Simulation summary

B₆Ni₂₀Sn₃ (Fm-3m, #225), v_Ni[0] (14-fold site), pure-element reservoirs, 29-atom supercell; DFT-r2SCAN; E_f 1.03 eV
intermetallic Li₂AgCd (F-43m, #216), (1 0 0) surface plane, 6.9 Å thick film; rev-vdW-DF2 (remark: doubtful); average DOS within approximately ±0.2 eV of the Fermi level 0.464 states/eV per atom
4H hexagonal Ag, (0001) surface plane, 16.9 Å thick film; DFT-PBEsol; surface formation energy 1.16 J/m2 [experimental value: Ag (Fm-3m): mean surface energy = 1.1 J/m² (solid-vapour, at the melting point)]
tetragonal AgGaS₂, (1 1 0) surface plane, 4.1 Å thick film; PW91; ionisation energy 6.35 eV
SSeZn₂ (P6₃mc, #186), (10-10) surface plane, 6.8 Å thick film; HSE06@PBE; E_vac − E_CBM 3.61 eV
TiSi₂ (titanium silicide), film, in (010) orientation,, ≈8-Å-thick layer; AM05; average DOS within approximately ±0.2 eV of the Fermi level 0.525 states/eV per atom
rock-salt AsCe, v_Ce[0], supercell size: 32 atoms, chemical potential limit: As-rich; MACE-MPA-0 (machine-learned potential); E_f 1.15 eV
In₂AlSb₃ (indium aluminum antimonide) (P3m1, #156); PET-OMAD-S (machine-learned potential); formation energy -0.08 eV per atom